Computed values

[BEEF-vdW] Pt4Se3S5 [Pm] (remark: doubtful: it relaxed to a cell whose proportions differ from the given one's by over 8%): energy of formation = -0.4 eV/atom
[mTASK] Cu2OSe [I-42d]: calculated band gap = 0.0 eV
[HISS] Ba2MgIn3 [Cm], +1.5% biaxial strain in the (001) plane: volume = 34 Å³/atom
[GGA-PBEsol] Ir3Se8 [R-3]: elastic constant C33 = 152.9 GPa, elastic constant C44 = 81.34 GPa, Poisson's ratio (Hill average) = 0.222, longitudinal speed of sound in a polycrystal = 4.335 km/s, transverse speed of sound in a polycrystal = 2.591 km/s, elastic Debye temperature = 318.8 K